Calculations on a (110) thin film of PdFeMnSi (about 8 Å thick, with copper in place of the outermost iron) with DFT (PBEsol) yield a net moment of 1.14 μB per atom.

With DFT (r2SCAN), we obtain for the (11-20) surface of Co2Ir (P-3m1) (thickness t = 6.6 Å) a net moment of 1.51 μB per atom.

With DFT (PBEsol), we obtain for dhcp cobalt a net moment of 1.61 μB per atom. When Co (phase not stated) is measured, the saturation moment per atom is 1.72 μB (saturation moment).

With DFT (PBE), we obtain for the (10-10) surface of MnBi (manganese bismuth) (P63/mmc) (thickness t = 3.7 Å) a net moment of 1.79 μB per atom.

With DFT (PBEsol), we obtain for a (10-10) film of CrGeTe2 (about 11 Å thick (on the ordered crystal's own axes), with S for the outermost Te) a net moment of 1.00 μB per atom.

Calculations on Hf2TaNbTi4O16 (Imm2) with DFT (PBE) yield a net moment of 0.08 μB per atom.

Calculations on RbNiCl3 (P63/mmc) with hybrid DFT (HSE06) yield a net moment of 0.40 μB per atom.

Calculations on Pb2Mn2Ca (I4/mmm) with DFT (PBE) (remark: not the ground state) yield a net moment of 1.48 μB per atom.

With DFT (PBE), we obtain for GdN (Fm-3m) a net moment of 3.50 μB per atom. When it is measured, the saturation moment per atom is 3.5 μB.

With DFT (r2SCAN), we obtain for the (11-20) surface of NbVC2 (P-6m2) (thickness t = 5.9 Å) a net moment of 0.15 μB per atom.

Calculations on MnSn2 (I4/mcm) with DFT (PBE) yield a net moment of 0.72 μB per atom.

With revPBE, we obtain for AlTiO3 (R3c) a net moment of 0.20 μB per atom.

Calculations on Ni3FeAgLiO8 (R3m) with PBE+U yield a net moment of 0.43 μB per atom.

With SCAN, we obtain for MnBiSe2I (C2/m) a net moment of 1.00 μB per atom.

Calculations on the (100) surface of MgCu2O3 (Pmmn) (8.1 Å film) with revPBE+D3(BJ) yield a net moment of 0.00 μB per atom.

With DFT (PBEsol), we obtain for the (100) surface of FeCoB2 (I-4m2) (4.4 Å film) a net moment of 0.44 μB per atom.